First-principles data

| compound | case | method | remark | result |
|---|---|---|---|---|
| methylated a-SiO2 (SiOCH model) with 2.8 Si-CH3 and 1.4 OH per nm² | reaction O-H* + Ru(EtCp)2 → O-Ru(EtCp)* + EtCpH (Ru(EtCp)2 = bis(ethylcyclopentadienyl)ruthenium) at a full inhibitor layer of HCOOH (bound by HCOOH + OH* → CHO2* + H2O; 1.4 per nm²), less one molecule per cell,, 1.45 nm² cell | r2SCAN+rVV10 | one patch of a glass that a learned potential made; the slab may have a lower form | reacting H-C distance at the transition state 1.35 Å; reacting Ru-O distance at the transition state 2.16 Å; reacting O-H distance at the transition state 1.26 Å; reacting Ru-C distance at the transition state (shortest of 5) 2.17 Å; reacting Ru-C distance at the transition state (longest of 5) 3.00 Å |
| a-Si3N4 with 4.3 NH2/nm² and 4.3 NH/nm² | reaction N-H* + Ru(EtCp)2 → N-Ru(EtCp)* + EtCpH (Ru(EtCp)2 = bis(ethylcyclopentadienyl)ruthenium) at a full inhibitor layer of HCOOH (bound by HCOOH + NH2* → CHO2* + NH3; 4.3 per nm²), less one molecule per cell,, 1.16 nm² cell | r2SCAN+rVV10 | an unconfirmed saddle; one patch of a glass that a learned potential made; the slab has a lower form | reacting H-C distance at the transition state 1.32 Å; reacting Ru-N distance at the transition state 2.19 Å; reacting N-H distance at the transition state 1.39 Å; reacting Ru-C distance at the transition state (shortest of 5) 2.24 Å; reacting Ru-C distance at the transition state (longest of 5) 3.19 Å |
| model ruthenium native oxide, disordered RuO2 on Ru(0001), OH density 3.8 per nm² | reaction O-H* + Ru(EtCp)2 → O-Ru(EtCp)* + EtCpH (Ru(EtCp)2 = bis(ethylcyclopentadienyl)ruthenium) at a full inhibitor layer of (dimethylamino)trimethylsilane (bound by SiMe3(NMe2) + H* → SiC3H9* + C2H7N; 2.5 per nm²), 1.57 nm² cell | r2SCAN+rVV10 | a surface atom is drawn up, over an unknown barrier; an unconfirmed saddle; one patch of a glass that a learned potential made | reacting H-C distance at the transition state 1.36 Å; reacting Ru-O distance at the transition state 2.06 Å; reacting O-H distance at the transition state 1.25 Å; reacting Ru-C distance at the transition state (shortest of 5) 2.22 Å; reacting Ru-C distance at the transition state (longest of 5) 3.26 Å |
| OH-terminated amorphous HfO2 (6.7 OH nm⁻²) | reaction O-H* + Ru(tmm)(CO)3 → O-Ru(CO)3(tmm·H)* (Ru(tmm)(CO)3 = tricarbonyl(trimethylenemethane)ruthenium) at a full inhibitor layer of trimethoxy(propyl)silane (bound by Si(nPr)(OMe)3 + H* → SiC5H13O2* + CH4O; 2.5 per nm²), less one molecule per cell,, 1.19 nm² cell | r2SCAN+rVV10 | one patch of a glass that a learned potential made | reacting H-C distance at the transition state 1.35 Å; reacting Ru-O distance at the transition state 2.09 Å; reacting O-H distance at the transition state 1.26 Å; reacting Ru-C distance at the transition state 3.23 Å |
| OH-terminated amorphous Al2O3 (7.2 OH nm⁻²) | reaction O-H* + AlMe3 → O-AlMe2* + CH4 (AlMe3 = trimethylaluminium) at a full inhibitor layer of bis(dimethylamino)dimethylsilane (bound by SiMe2(NMe2)2 + H* → SiC4H12N* + C2H7N; 1.8 per nm²), less one molecule per cell,, 1.11 nm² cell | r2SCAN+rVV10 | one patch of a glass that a learned potential made; the slab has a lower form | reacting H-C distance at the transition state 1.35 Å; reacting Al-O distance at the transition state 2.88 Å; reacting O-H distance at the transition state 1.29 Å; reacting Al-C distance at the transition state 2.15 Å |
| Cu2O(100) with 5.6 bridging OH per 100 Å² (model for the native oxide on copper) | reaction O-H* + Ru(tmm)(CO)3 → O-Ru(CO)3(tmm·H)* (Ru(tmm)(CO)3 = tricarbonyl(trimethylenemethane)ruthenium) at a full inhibitor layer of bis(dimethylamino)dimethylsilane (bound by SiMe2(NMe2)2 + H* → SiC4H12N* + C2H7N; 1.4 per nm²), 1.43 nm² cell | r2SCAN+rVV10 | - | reacting H-C distance at the transition state 1.41 Å; reacting Ru-O distance at the transition state 2.22 Å; reacting O-H distance at the transition state 1.20 Å; reacting Ru-C distance at the transition state 3.23 Å |